First-principles data

Task: estimate the LDA on r2SCAN+rVV10 geometries result for a substrate-free HfO2 film 6 cation layers thick, cut parallel to the (101) plane of the tetragonal P42/nmc crystal (indexed on a 3.6 × 3.6 × 5.2 Å cell, with 2 H2O taken up on each face, doped with 2 Al for Hf and 1 O vacancy per 45 Å² cell, dopants in the second cation layer at the face with the lower vacuum level before doping) (remark: not checked against measurements; includes the doped film's leaving its phase).
Answer: dissolution energy of α-Al₂O₃ in the host, with monoclinic HfO2 expelled 0.604 eV per Al